Q: What does LDA give for TaIrCu [Imm2] (remark: doubtful: it includes the strain energy of another functional's geometry)?
A: The heat of formation is -0.35 eV atom⁻¹.

Q: What does r2SCAN give for ordered Y<sub>3</sub>Sn<sub>0.5</sub>Si<sub>0.5</sub>C [Fm-3m]?
A: The heat of formation is -0.72 eV atom⁻¹.